Simulation summary

## 3R-molybdenum disulfide (R3m), interstitial gold atom, with the pure elements as reservoirs
r²SCAN+rVV10 with HSE06 band edges results
remark: a lower state may be missing; not checked against measurements
midgap formation energy: 2.65 eV
favored charge state for the Fermi level at the gap center: 1 e

## ordered Mg0.75Cd0.25Te (P-43m), copper-for-cadmium substitution, an ordered alloy, with the pure elements as reservoirs
hybrid DFT (HSE06) results
remark: not checked against measurements
midgap formation energy: 1.07 eV
favored charge state for the Fermi level at the gap center: -1 e
E_form at the VBM (q = +1): 1.75 eV
E_form at the VBM (q = 0): 1.76 eV
E_form at the VBM (q = -1): 2.44 eV